{"compound": "OH on Al-terminated D0₂₃-ZrAl3(110)", "method": "rev-vdW-DF2", "d(O_ads–Al_surf), shortest [Å]": 1.92, "O–H bond distance in the adsorbate [Å]": 0.98}